Calculations on IrAsO4 (I41md) with DFT-PBEsol yield a lowest optical phonon at the zone centre (negative if imaginary) of -82.63 cm⁻¹. Calculations on SrAg5 intermetallic (P6/mmm) with DFT-HSE06 yield a lowest optical phonon at the zone centre (negative if imaginary) of 49.07 cm⁻¹.